First-principles data

When unstrained AuAl2 (fcc, Fm-3m) is measured, the density is 7.71 g/cm³ (X-ray density from lattice constant). We ran DFT (PBE) on purple plague (AuAl2) (+0.8% uniaxial strain parallel to [001]) and found that its density ρ is 7.488 g/cm³, its mean NN distance is 2.624 Å, its minimum first-shell distance around Al is 2.624 Å, its maximum first-shell Al–neighbour separation r_max is 2.624 Å and its mean transverse strain ε_trans is -0.323 %.